Task: estimate the r2SCAN result for LaRhTe (F-43m).
Answer: maximum thickness-shear electromechanical coupling coefficient k² 0.5 %, maximum effective transverse piezoelectric coefficient e31,f 0.25 C m⁻² and maximum energy harvesting figure of merit e31,f²/ε 0.3 GPa

Task: estimate the r2SCAN result for the lanthanum platinum antimonide LaPtSb (F-43m).
Answer: maximum thickness-shear electromechanical coupling coefficient k² 1.4 %, maximum effective transverse piezoelectric coefficient e31,f 0.37 C m⁻² and maximum energy harvesting figure of merit e31,f²/ε 0.7 GPa